First-principles data

Within DFT (r2SCAN), ErSb on top of InGaP2(110) is found to have an interfacial energy of 0.338 J m-2. Within DFT (r2SCAN), ScGe on top of Si(110) is found to have an interfacial energy of 0.403 J m-2. Zr on top of Ga2AsSb(001) was studied in DFT (r2SCAN), where its interfacial energy equals -1.74 J m-2. NbC on top of AlSb(001) was studied in DFT (r2SCAN), where its interfacial energy equals 1.24 J m-2. Ni2Ge on InGaAs2(001) was studied in DFT (r2SCAN), where its interfacial energy equals 0.766 J m-2. NiGe on CdS(10-10) was studied in DFT (r2SCAN), where its interfacial energy equals 1.15 J m-2. LaSi2 on InAlAs2(001) was studied in DFT (r2SCAN), where its interfacial energy equals -0.391 J m-2. Al on top of SiGe(110) was studied in DFT (r2SCAN), where its interfacial energy equals 0.972 J m-2.